Simulation summary

At the DFT (r2SCAN) level, NaLiNb4O10 (C2/m) (remark: doubtful: it includes the strain energy of another functional's geometry) shows a mixing energy relative to NaNb2O5 and LiNb2O5 in the Cmmm structure of 0.021 meV/atom.